Calculated properties

With DFT-PBEsol, we obtain for the Sn(Al) defect (site 1 of 2) in triclinic In4Al2As5Sb [P1] (1 in 4) (remark: doubtful) a substitution energy E_sub of 0.9 eV.
Calculations on the Sn(Sb) defect in tetragonal In3As2Sb [I-4m2] (1 in 5) with DFT-PBE (remark: doubtful: it includes the strain energy of another functional's geometry) yield a substitution energy E_sub of 0.9 eV.
Calculations on the Si(N) defect (next to 1 Ge and 3 Zn) in rhombohedral zinc germanium dinitride [R3m] (under -0.8% of biaxial strain in the (0001) plane (on the ordered crystal's own axes), 1 in 14) with DFT-PBEsol yield a substitution energy E_sub of 4.3 eV.
Calculations on B substituting for Si (next to 1 C) in CSi3 [P3m1] (1 in 27) with SevenNet-0 (machine-learned potential) yield a substitution energy E_sub of -1.0 eV.
With PET-OMAD-S (machine-learned potential), we obtain for the Si(Sb) defect (next to 3 Al and 1 In) in monoclinic ordered In0.8Al0.2P0.6Sb0.4 [Cm] (1 in 6) a substitution energy E_sub of 1.0 eV.
Calculations on the Mg(Ni) defect (6-fold site) in tetragonal trinickel tetrasulfide [I41/amd] (1 in 12) with DFT-PBEsol yield a substitution energy E_sub of -0.4 eV.
With DFT-PBEsol, we obtain for the Sn(Bi) defect in tetragonal CaCdBiF [P4/nmm] (1 in 8) a substitution energy E_sub of 0.0 eV.
Calculations on the P(S) defect in tetragonal ordered ZnSe0.5S0.5 [P-4m2] (1 in 8) with MACE-MPA-0 (machine-learned potential) yield a substitution energy E_sub of 1.4 eV.
Calculations on the Tl(Cd) defect in trigonal PbCdSSe [P3m1] (1 in 9) with SevenNet-l3i5 (machine-learned potential) (remark: doubtful: it includes the strain energy of another functional's geometry) yield a substitution energy E_sub of 0.8 eV.
With DFT-PBEsol, we obtain for the Cd(Hg) defect (site 3 of 6) in trigonal ordered HgS0.5Se0.5 [P3m1] (1 in 18) a substitution energy E_sub of -0.9 eV.
Calculations on the Cu(Hg) defect in rhombohedral ordered Hg0.5Zn0.5Se0.5Te0.5 [R3m] (1 in 7) with SevenNet-0 (machine-learned potential) yield a substitution energy E_sub of 0.1 eV.
Calculations on Pb substituting for Ga in GaSb [P3m1] (1 in 18) with PET-OMAD-S (machine-learned potential) yield a substitution energy E_sub of 0.9 eV.
Calculations on the S(Se) defect (site 1 of 2) in α-gold monoselenide [C2/m] (1 in 12) with MACE-MPA-0 (machine-learned potential) (remark: doubtful: it includes the strain energy of another functional's geometry) yield a substitution energy E_sub of 0.1 eV.
Calculations on Cd substituting for Ca in cubic perovskite CsCaCl3 [Pm-3m] (1 in 7) with vdW-DF-cx (remark: doubtful: it includes the strain energy of another functional's geometry) yield a substitution energy E_sub of 4.2 eV.
Calculations on the Nb(Si) defect in malayaite (CaSnSiO5) (1 in 4) with DFT-r2SCAN (remark: doubtful: it includes the strain energy of another functional's geometry) yield a substitution energy E_sub of 2.8 eV.
Calculations on the C(P) defect in pyrite-type silicon diphosphide (1 in 16) with DFT-r2SCAN (remark: doubtful: it includes the strain energy of another functional's geometry) yield a substitution energy E_sub of 2.0 eV.
With DFT-r2SCAN, we obtain for the Zn(In) defect in tetragonal ordered Al0.5In0.5 [P4/mmm] (1 in 16) a substitution energy E_sub of 0.0 eV.
Calculations on Sc substituting for Al in rhombohedral LaAlO3 [R-3c] (1 in 8) with DFT-PBE (remark: doubtful: it includes the strain energy of another functional's geometry) yield a substitution energy E_sub of -0.8 eV.
With DFT-r2SCAN, we obtain for the Fe(V) defect in rhombohedral Ta2VB6 [R-3m] (1 in 4) (remark: doubtful) a substitution energy E_sub of 1.8 eV.
With DFT-PBE, we obtain for the Y(Zr) defect in rutile-type zirconium(IV) oxide [P42/mnm] (1 in 8) (remark: doubtful: it includes the strain energy of another functional's geometry) a substitution energy E_sub of 2.2 eV.
With DFT-PBEsol, we obtain for the Bi(Ge) defect in trigonal ordered Si0.5Ge0.5 [P3m1] (1 in 18) (remark: doubtful) a substitution energy E_sub of 1.4 eV.
With DFT-PBE, we obtain for Sn substituting for Al (10-fold site) in PtCuAl4 [R-3m] (1 in 16) (remark: doubtful: it includes the strain energy of another functional's geometry) a substitution energy E_sub of 0.5 eV.
With DFT-PBEsol, we obtain for the Co(Ru) defect in cubic TaRuSb [F-43m] (1 in 8) (remark: doubtful) a substitution energy E_sub of 0.8 eV.
With PET-MAD-S 1.6+D3(BJ) (machine-learned potential), we obtain for the Li(Zn) defect (site 3 of 3) in trigonal Mg3Zn3S5Se [P3m1] (1 in 9) a substitution energy E_sub of 0.3 eV.